DFT results

Crystal, Symmetry, Functional, r²SCAN energy gap with spin-orbit interaction [eV]
AgHg2GaS4, #121, r2SCAN+SOC, 0.51
C4H6LiN3O6, P-1, r2SCAN+SOC, 3.93
RbCdInF6, Imma, r2SCAN+SOC, 4.07
LiAgCu2O2, #72, r2SCAN+SOC, 1.19
diindium pentatelluride(I), #9, r2SCAN+SOC, 0.96
Cu2WSe4, I-42m, r2SCAN+SOC, 1.35
C23H14O, #2, r2SCAN+SOC, 1.95
C14H12N4, #2, r2SCAN+SOC, 2.80
Re3Se4Br, #14, r2SCAN+SOC, 1.50
Hf3SiO8, #121, r2SCAN+SOC, 5.14
C6H14O6, #4, r2SCAN+SOC, 5.95
Ac2TiP2N6, #166, r2SCAN+SOC, 1.31
Na2BaSnO4, #121, r2SCAN+SOC, 3.21
Sr(OH)2·H2O, #26, r2SCAN+SOC, 5.10
BaZn(SO4)2, #147, r2SCAN+SOC, 6.06
Bi14O20(SeO4), #1, r2SCAN+SOC, 2.83
KBa3BiO6, #167, r2SCAN+SOC, 2.31
ScInO3, #148, r2SCAN+SOC, 3.90
Y5As2O10Cl, #12, r2SCAN+SOC, 3.62
AuScSnSeS2, #63, r2SCAN+SOC, 0.39
C10H5IO3, #2, r2SCAN+SOC, 2.31
C15H10BF2NO, P-1, r2SCAN+SOC, 2.16
C9H10ClNO3S, P-1, r2SCAN+SOC, 3.96
Cs5BiMo4O16, #15, r2SCAN+SOC, 3.58